Simulation summary

| crystal | case | theory | remark | C_Q(¹⁷O) [MHz] | EFG asymmetry parameter η |
|---|---|---|---|---|---|
| amorphous InGaZnO4 of low density (4.75 g/cm³) | O atom (bonded to 1 In and 2 Ga at 1.83 to 2.27 Å), defect-free, quenched sample 3 | DFT-r2SCAN | such values missed their lab check; a learned potential made the glass | 5.00 | 0.41 |